Simulation summary

formula  system  method  remark  partial charge of the reacting W atom at the transition state from Bader analysis [e]  partial charge of the reacting C atom at the transition state from Bader analysis [e]  partial charge of the reacting H atom at the transition state from Bader analysis [e]
bare W(110)  reaction HfCp(NMe2)3 → C11H22HfN3* + H* (by C-H scission; HfCp(NMe2)3 = (cyclopentadienyl)tris(dimethylamido)hafnium) at a full inhibitor layer of ethanethiol (bound by EtSH → C2H5S* + ½ H2; 6.1 per nm²), 1.48 nm² cell  r2SCAN+rVV10  an unconfirmed saddle  0.20  0.50  -0.24